Computed values

In-Ga-Zn oxide (amorphous, 5:1:6 metal atomic ratio), O atom (neighbours Ga at 1.81 Å (which has 3 O), Zn at 2.01 Å (5 O), Zn at 2.03 Å (4 O), Zn at 2.42 Å (5 O); 2.6 Å from the defect) at an O vacancy (charge +1; the missing O was bonded to 2 In and 1 Ga; nearest metals Ga at 1.6 Å, In at 2.0 Å, Zn at 3.2 Å, Zn at 3.3 Å and In at 3.3 Å) by LAK on r2SCAN geometries (remark: a learned potential made the glass; this form is never the stable one in HSE06) → local s spin magnetization inside the PAW sphere 0.003 electrons, n_p↑ − n_p↓ within the atomic PAW sphere 0.060 electrons
amorphous In-Zn-O with In:Zn = 1:5, H atom (neighbours Zn at 1.73 Å (which has 4 O), Zn at 1.76 Å (4 O); nearest O at 2.44 and 2.47 Å) at interstitial H (charge 0; as H on metal; nearest metals Zn at 1.7 Å, Zn at 1.8 Å, Zn at 2.9 Å, Zn at 3.2 Å and Zn at 3.2 Å) by r²SCAN (remark: a learned potential made the glass; this form is never the stable one in HSE06) → local s spin magnetization inside the PAW sphere 0.146 electrons
In-Ga-Zn oxide (amorphous, 10:1:1 metal atomic ratio), In atom (neighbours O at 2.11, 2.12, 2.13 and 2.15 Å; nearest metal In at 3.32 Å; 2.16 Å from the defect) with the most spin in its sphere at an O vacancy (charge +1; the missing O was bonded to 4 In; nearest metals In at 2.2 Å, In at 2.3 Å, In at 2.4 Å and In at 2.7 Å) by HSE06 on r2SCAN geometries (remark: a learned potential made the glass; it may ionize in a larger cell; this form is never the stable one in HSE06) → local s spin magnetization inside the PAW sphere 0.076 electrons, n_p↑ − n_p↓ within the atomic PAW sphere 0.045 electrons, local d spin magnetization in the PAW sphere 0.005 electrons
InGaZnO₄ with an amorphous structure, Zn atom (neighbours O at 1.94, 2.00, 2.03 and 2.09 Å; H at 1.72 Å; nearest metal Zn at 2.85 Å; 1.72 Å from the defect) at interstitial H (charge 0; as H on metal; nearest metals Zn at 1.7 Å, In at 2.1 Å, In at 2.7 Å, In at 3.1 Å and Ga at 3.3 Å) by r²SCAN (remark: a learned potential made the glass; the structure isn't a minimum in HSE06; this form is never the stable one in HSE06) → local s spin magnetization inside the PAW sphere -0.007 electrons, n_p↑ − n_p↓ within the atomic PAW sphere -0.003 electrons, local d spin magnetization in the PAW sphere 0.074 electrons
amorphous In-Ga-Zn oxide (In:Ga:Zn = 1:1:4), Zn atom (neighbours O at 1.95, 1.98, 2.08 and 2.18 Å; H at 1.73 Å; nearest metal Zn at 3.06 Å; 1.73 Å from the defect) at interstitial H (charge 0; as H on metal; nearest metals Zn at 1.7 Å, Zn at 2.0 Å, Zn at 3.0 Å, Zn at 3.2 Å and In at 3.3 Å) by HSE06 on r2SCAN geometries (remark: a learned potential made the glass; the structure isn't a minimum in HSE06; this form is never the stable one in HSE06) → local s spin magnetization inside the PAW sphere -0.015 electrons, n_p↑ − n_p↓ within the atomic PAW sphere 0.016 electrons, local d spin magnetization in the PAW sphere 0.072 electrons
amorphous In-Ga-O with In:Ga = 1:5, Ga atom (neighbours O at 1.82, 1.84, 1.85 and 1.85 Å; nearest metal Ga at 3.01 Å; 4.63 Å from the defect) at an O vacancy (charge +1; the missing O was bonded to 1 In and 2 Ga; nearest metals Ga at 1.9 Å, In at 2.2 Å, Ga at 2.4 Å, Ga at 3.4 Å and Ga at 3.7 Å) by LAK on r2SCAN geometries (remark: a learned potential made the glass; this form is never the stable one in HSE06) → local s spin magnetization inside the PAW sphere 0.003 electrons, n_p↑ − n_p↓ within the atomic PAW sphere 0.002 electrons, local d spin magnetization in the PAW sphere 0.001 electrons
In-Ga-Zn oxide (amorphous, 5:1:3 metal atomic ratio), O atom (neighbours Zn at 1.98 Å (which has 4 O), In at 2.18 Å (5 O), In at 2.23 Å (6 O), In at 2.29 Å (5 O); 2.73 Å from the defect) at an O vacancy holding one H (charge 0; as H on metal; the missing O was bonded to 2 In, 1 Ga and 1 Zn; nearest metals In at 2.0 Å, In at 2.0 Å, In at 2.6 Å, In at 3.3 Å and Ga at 3.5 Å) by HSE06 on r2SCAN geometries (remark: a learned potential made the glass; the structure isn't a minimum in HSE06; it may ionize in a larger cell; this form is never the stable one in HSE06) → local s spin magnetization inside the PAW sphere 0.013 electrons, n_p↑ − n_p↓ within the atomic PAW sphere 0.050 electrons
In-Ga-Zn oxide (amorphous, 1:4:1 metal atomic ratio), Ga atom (neighbours O at 1.82, 1.84 and 1.86 Å; nearest metal Ga at 2.94 Å; 1.88 Å from the defect) with the most spin in its sphere at an O vacancy (charge +1; the missing O was bonded to 1 In and 1 Ga; nearest metals Ga at 1.9 Å, In at 1.9 Å, Ga at 2.7 Å, Zn at 3.0 Å and Ga at 3.6 Å) by LAK on r2SCAN geometries (remark: a learned potential made the glass; this form is never the stable one in HSE06) → local s spin magnetization inside the PAW sphere 0.068 electrons, n_p↑ − n_p↓ within the atomic PAW sphere 0.090 electrons, local d spin magnetization in the PAW sphere 0.009 electrons